{"compound": "MgZn7Se8", "space_group": "F-43m", "system": "Mn on Mg's site, an ordered alloy", "method": "HSE06", "nearest-neighbor Mn-Se distance (charge state 0) [Å]": 2.51, "Mn off-site displacement, q = 0 [Å]": 0.01}
{"compound": "monoclinic As2Se3", "space_group": "P21/c", "system": "interstitial Mn", "method": "DD-RSH-CAM", "nearest-neighbor Mn-Se distance (charge state +2) [Å]": 2.68, "nearest-neighbor Mn-Se distance (charge state 0) [Å]": 2.66, "nearest-neighbor Mn-Se distance (charge state -3) [Å]": 2.55}